First-principles data

formula  case  functional  remark  result
low-cristobalite SiO<sub>2</sub>(101) carrying 4.9 Si-H moieties per nm²  reaction Si-H* + Hf(NEtMe)4 → Si-NEtMe* + HfH(NEtMe)3 (Hf(NEtMe)4 = tetrakis(ethylmethylamido)hafnium), slab cell with a surface area of 1.63 nm²  ωB97M-V//r2SCAN+rVV10  not checked against measurements  reaction energy (from the separated reactants to the adsorbed products) -0.42 eV; reaction energy (from the separated reactants to the separated products) 0.04 eV; desorption energy of the gaseous product 0.46 eV
amorphous Al2O3 with 7.2 OH per nm²  reaction O-[C6H12BO2]* + MoO2Cl2 → O-MoO2Cl* + [C6H12BO2]Cl at a full inhibitor layer of pinacolborane (bound by HBpin + H* → BC6H12O2* + H2; 2.7 per nm²), 1.11 nm² cell  ωB97M-V//r2SCAN+rVV10  not checked against measurements; one patch of a glass that a learned potential made; the slab has a lower form  reaction energy (from the separated reactants to the adsorbed products) -0.11 eV; reaction energy (from the separated reactants to the separated products) 0.65 eV
amorphous HfO<sub>2</sub> with 6.7 OH per 100 Å² of surface  reaction C5H7O2* + H2O → Hacac + OH* at a full inhibitor layer of acetylacetone (enol) (bound by Hacac + OH* → C5H7O2* + H2O; 3.3 per nm²), slab cell with a surface area of 1.19 nm²  HSE06-D3(BJ)//r2SCAN+rVV10  r2SCAN+rVV10 missed its lab check on layers' densities and losses; one patch of a glass that a learned potential made; the gaseous product is hardly bound there  reaction energy (from the separated reactants to the adsorbed products) 1.16 eV
bare W(110)  reaction MoCp2H2 → C10H11Mo* + H* (by C-H scission; MoCp2H2 = bis(cyclopentadienyl)dihydridomolybdenum) at a full inhibitor layer of aniline (bound by aniline → C6H6N* + ½ H2; 2.7 per nm²), 1.48 nm² cell  rev-vdW-DF2//r2SCAN+rVV10  not checked against measurements; the inhibitors move aside, over an unknown barrier  reaction energy (from the separated reactants to the adsorbed products) -0.10 eV